- L10 CoNi (P4/mmm, no. 123), (110) surface plane, 5.1 Å thin film: DFT (PBEsol) surface energy σ 2.87 J m⁻²
- gamma′-Ni3Al, Rh-on-Al substitution (RhAl), on 1 of 8 sublattice sites: r2SCAN+rVV10 substitutional energy 2.14 eV
- Nb5C4N (R-3m, no. 166): DFT (r2SCAN) lattice constant a 3.159 angstrom, c-axis length 38.77 angstrom
- ScNb2Al (P4/mmm), Ti substituting for Sc, 1 in 8: DFT (PBEsol) substitutional energy -0.24 eV
- ScInN2 (R3m), C substituting for N (site 2 of 8), 1 in 24: MACE-MPA-0 (machine-learned potential) substitutional energy 3.01 eV
- CoNiSi (Pnma), Mg substituting for Co, 1 in 8: DFT-LDA electronic density of states near the Fermi level (within about 0.4 eV) 0.646 states/eV per atom
- Y8CuAu5Zn2 (I4/mmm, no. 139): hybrid DFT (HSE06) (remark: doubtful: it includes the strain energy of another functional's geometry) energy of mixing ΔE_mix (reference states: Y4Au3Zn and Y4Cu3Zn, both in space group P4/mmm) -5.344 meV atom⁻¹
- MgHgZnS3 (P3m1), Bi substituting for Hg (site 2 of 2), 1 in 8: DFT (r2SCAN) lattice constant a 3.990 angstrom, c-axis length 20.05 angstrom, average nearest-neighbor distance at the 4-coordinate dopant site 2.715 angstrom, volumetric strain based on volume per atom 1.727 %
- TiMnFePt (F-43m, no. 216), (110) surface plane, 8.5 Å thin film: optPBE-vdW (remark: doubtful) net magnetization 1.11 Bohr magnetons per atom
- LaNiCuSi2 (I-4m2, no. 119), (100) surface plane, 4.1 Å thin film: DFT (PBEsol) work function Φ 3.76 eV
- WTaMoRu5 (Cm, no. 8): PET-OMat-S (machine-learned potential) modulus of rigidity (Hill average) 96.47 GPa, Hill-averaged Young's modulus 257.8 GPa, highest zone-center phonon frequency of the computed cell 248.8 cm-1, energy of mixing ΔE_mix (reference states: WMo2Ru5 and WTa2Ru5, both in space group Fmm2) 5.025 meV atom⁻¹, isotropic Poisson ratio (VRH) 0.336, speed of sound (longitudinal, polycrystalline) 5.392 km s⁻¹
- Pd3AuCu2Sn8 (Pm, no. 6): DFT (r2SCAN) volume per atom 21.2 Å³ per atom
- La2Rh3Al (R-3m, no. 166), neutral La-site vacancy (VLa), 24-atom simulation cell: hybrid DFT (HSE06) electronic density of states near the Fermi level (within about 0.4 eV) 0.349 states/eV per atom
- Heusler ScPd2Pb, (110) surface plane, 7.0 Å thin film: DFT (r2SCAN) electronic density of states near the Fermi level (within about 0.2 eV) 0.485 states/eV per atom
- rhombohedral Sb2Te3 (R-3m, no. 166), Be-on-Sb substitution (BeSb), on 1 of 14 sublattice sites: rVV10 substitutional energy 0.68 eV
- BaSrZn6In (P3m1): SevenNet-l3i5 (machine-learned potential) modulus of rigidity (Hill average) 8.70 GPa, Hill-averaged Young's modulus 24.20 GPa, highest zone-center phonon frequency of the computed cell 136.4 cm-1, isotropic Poisson ratio (VRH) 0.391, speed of sound (longitudinal, polycrystalline) 2.889 km s⁻¹, polycrystalline shear wave velocity 1.221 km s⁻¹